Computed values

| compound | space group | case | theory | remark | result |
|---|---|---|---|---|---|
| gaseous VO(OH)2⁻ | - | triplet, anion of: dihydroxooxovanadium | ωB97X-D3(BJ) | - | minimum V–O distance between central atom and ligand 1.629 Å; largest V–O separation between centre and ligand 1.917 Å; min ∠O-V-O 114 deg; max. bond angle O-V-O 123 deg |
| diamond cubic Si | Fd-3m | N(i)-Sn(Si) complex, charge +1, Cs symmetry, local vibrational mode: the highest of 3 | HSE06 at r2SCAN's lattice | the structure may be metastable in r2SCAN | harmonic frequency calculated in the 64-atom host supercell with one k-point 955 1/cm |
| gas-phase reaction WCl(NH2)5 → WCl(NH2)4 + NH2 | - | - | a collision-limit estimate on r2SCAN-D4//PBE0-D3(BJ) | not checked against measurements | log10 of an upper bound on the high-pressure rate constant in s⁻¹ at 200 °C -3.1; log10 of an upper bound on the high-pressure rate constant in s⁻¹ at 300 °C 0.8; log10 of an upper bound on the high-pressure rate constant in s⁻¹ at 400 °C 3.6 |
| clean Cu(111) | - | tetrakis(dimethylamido)hafnium adsorbed on a full inhibitor layer of 1-octanethiol (bound by OctSH → C8H17S* + ½ H2; 6.1 per nm²), less one molecule per cell,, cell footprint 1.48 nm² | rev-vdW-DF2//r2SCAN+rVV10 | not checked against measurements | molecular adsorption energy, E(surface + molecule) − E(surface) − E(molecule) -0.53 eV |
| amorphous Al2O3 with 7.2 OH per nm² | - | C atom (bonded to 3 H and N; one of 2 alike) of intact adsorbed SiMe3(NMe2), coverage 0.90 per nm² | PBEsol ΔSCF on r2SCAN+rVV10 geometries | not checked against measurements; one small patch, and a learned potential made the glass; the surface is metastable, as it has a lower form | C 1s core-electron binding energy (CEBE) relative to that of C with 3 H and one N as bonded neighbours in the free Me3SiNMe2 molecule -0.04 eV |
| amorphous In-Ga-Zn oxide (In:Ga:Zn = 1:1:2) | - | H atom (neighbours Ga at 1.66 Å (which has 3 O), Zn at 1.83 Å (3 O), In at 2.20 Å (5 O); nearest O at 2.65 and 2.66 Å) at an O vacancy holding one H (charge 0; as H on metal; the missing O was bonded to 1 In, 1 Ga and 2 Zn; nearest metals Zn at 1.9 Å, Ga at 2.0 Å, In at 2.1 Å, Zn at 2.3 Å and Zn at 3.4 Å) | HSE06 on r2SCAN geometries | not checked against measurements; a learned potential made the glass; it may ionize in a larger cell; this form is never the stable one in HSE06 | ¹H isotropic hyperfine coupling constant 5.6 MHz; smallest-magnitude eigenvalue of the ¹H hyperfine matrix 4.6 MHz; ¹H hyperfine coupling tensor principal component (intermediate in magnitude) 5.2 MHz; largest-magnitude eigenvalue of the ¹H hyperfine matrix 7.1 MHz |
| one Cr atom on free-standing graphene with a divacancy whose 4 rim atoms are replaced by O | - | - | rev-vdW-DF2 on r2SCAN+rVV10 geometries | not checked against measurements; may not be converged; assumes that the spin changes freely; leaving the opening costs more | ΔE‡ for passage through the sheet, relative to the landing site 0.24 eV; barrier to cross the sheet from its most stable binding site 1.26 eV |
| low quartz (SiO2) | - | Ge(Si)-C(O) complex, charge 0, C1 symmetry, local vibrational mode: the only one, an asymmetric Si-C-Ge stretch, in a phonon gap | HSE06 at r2SCAN's lattice | its lab check passed, but had no case like this | vibrational frequency in the harmonic approximation 1046 1/cm |